{"compound": "c-CeO₂(100) (fluorite, Fm-3m, free-standing slab, 6 cation layers)", "system": "with 3 H2O taken up on each face per 29 Å² cell", "method": "one-shot HSE06 on r2SCAN+rVV10 orbitals and geometries", "remark": "not checked against measurements", "energy relative to the bulk cubic (fluorite, Fm-3m) phase and free H2O at 0 K [meV per cation]": -52.6}